Os at the Zn position in zinc oxide (ZnO) (most favourable atomic arrangement for each defect charge) was studied in r²SCAN (remark: not checked against measurements), where its lowest principal value of the force dipole tensor at defect charge q = +2, Fermi level at the top of the valence band (positive when it dilates the crystal) equals 8.0 eV, its second-largest principal value of the elastic dipole tensor Pij at q = +2 with the Fermi level at the valence band edge (positive sign for expansion) equals 12.8 eV and its maximum eigenvalue of the elastic dipole tensor Pij for q = +2 and EF = E_VBM (positive = expansive) equals 12.8 eV.
Within DD-PBE0 on HSE06 geometries, the complex formed by a H interstitial defect and a H interstitial defect in theta-Al2O3 (charge +1, spin 1/2, about C1 symmetry, nucleus: O with 3 Al at 1.77 to 1.87 Å, 2.19 Å from the atom with the most spin) (remark: this charge is never the stable one) is found to have an isotropic ¹⁷O hyperfine constant A_iso of -41.4 MHz, an A_dip(¹⁷O) (A∥ = A_iso + 2A_dip) of -7.80 MHz, an e²qQ/h for ¹⁷O of 2.96 MHz and a net spin within the atom's Voronoi cell of 0.043 electrons.